{"formula": "AlNbO4", "sg": "Cmmm", "case": "+2% biaxial strain in the (100) plane, other dimensions held", "xc": "GGA-PBEsol", "E_strain [meV per atom]": 14.36, "mean in-plane normal stress in the tension-positive convention [GPa]": 10.77}
{"formula": "V4InGa", "sg": "C2/m", "xc": "GGA-PBEsol", "formation energy per atom [eV/atom]": -0.1}